Simulation summary

compound; symmetry; functional; remark; ΔE_mix vs. I4/mmm Rb₂HfCl₄Br₂ and I4/mmm Cs₂HfCl₄Br₂ [meV/atom]
Br₂Cl₄CsHfRb; I4̄m2; r2SCAN meta-GGA; doubtful: the cell and its end members may not have kept one structure; 2.058